Computed values

[r2SCAN+rVV10] NiCrTe4 in C2/m: atomic volume = 24.8 Å³/atom
[r2SCAN] tristrontium tungstate (Sr3WO6) in R-3, (11-20) facet (remark: may be polar): surface formation energy = 1.49 J/m2
[r2SCAN] RbLiMgO2 in C2/m: G = 29 GPa, Young's modulus of elasticity = 74 GPa
[r2SCAN] TbNiSi2 in Cmcm (remark: 4f levels left out): calculated bandgap = 0.00 eV
[r2SCAN] V3MoO6 in R3: atomic volume = 10.3 Å³/atom
[r2SCAN+rVV10] Ba2ZnGe2S7 in P-421m: ρ_calc = 3.67 g/cm³, energy relative to competing phases = 22 meV per atom, cohesion energy = 4.25 eV per atom
[r2SCAN] Ti4InC2 in Cmcm: incompressibility = 164 GPa
[G0W0 from r2SCAN] Ga2AlAsSe3 in Cm, start: r²SCAN: smallest direct energy gap from single-shot GW with r²SCAN orbitals and eigenvalues = 1.78 eV, energy difference between the lowest direct and fundamental quasiparticle gaps (G₀W₀, r²SCAN starting point) = 0.11 eV
[PBEsol] monoclinic Nb6C5 in C2/m: incompressibility = 258 GPa
[the study of doping limits (r2SCAN+rVV10, against HSE06's band edges)] Mg3ZnSe4 in Pmn21: E_F − E_V at the p-type doping limit = 0.17 eV, n-type Fermi-level pinning position below the conduction band edge = 0.04 eV
[rev-vdW-DF2] BaSn2 in P-3m1: ρ_calc = 5.87 g/cm³, energy relative to competing phases = -13 meV per atom, density of states at the Fermi level = 0.05 per eV per atom
[r2SCAN] Rh2HfAl in I4/mmm: ρ_calc = 11.14 g/cm³, energy relative to competing phases = -38 meV per atom, cohesion energy = 6.30 eV per atom, density of states at the Fermi level = 0.27 per eV per atom